compound & symmetry & case & functional & lattice parameter along the a axis [Å] & unit cell dimension c [Å] & average bond length at the dopant site (4 nearest neighbors) [Å] & ΔV$_{atom}$/V$_{atom}$ [%] \\
\hline
Ga3AsSb2 & P3m1 & S substituting for Sb (site 2 of 2), 1 in 8 & DFT (PBEsol) & 4.202 & 10.26 & 2.494 & -1.650 \\